formula & case & theory & remark & result \\
\hline
SiF2 adsorbed on Ru(0001), with a quarter layer of O in hcp hollows (2×2) & coverage 0.99 per nm², intact & rev-vdW-DF2 & a bond of the surface opens & min. d(Si–Ru), adsorbate Si to surface Ru 2.40 angstrom \\
SiH$_2$F$_2$ adsorbed at the Ru/Si-terminated (110) face of CsCl-type RuSi & - & rev-vdW-DF2 & some starts fell apart, so it may be short-lived & minimum bond length from adsorbed-species silicon to surface ruthenium 2.39 angstrom; minimum bond length from adsorbed-species hydrogen to surface ruthenium 1.68 angstrom; d(F–Si) in the adsorbate 1.61 angstrom; d(Si–H) in the adsorbate 1.81 angstrom \\